DFT results

In6Au2Pd(001) surface [Immm], 20.6 Å thick film by SG4 → DOS within ~0.2 eV of EF 0.423 states/eV per atom
Ge5S2Se2Te [R3m], neutral Se-on-S antisite (site 1 of 2), 40-atom cell, from the pure elements by PET-OMat-S (machine-learned potential) → formation energy E_f -0.04 eV
KRbSnI6 [Pc] by PBEsol+D3(BJ) (remark: doubtful) → mh* (harmonic average over directions) 1.881 m0
NbBSe [R-3m] by rev-vdW-DF2 → DOS within ~0.2 eV of EF 0.251 states/eV per atom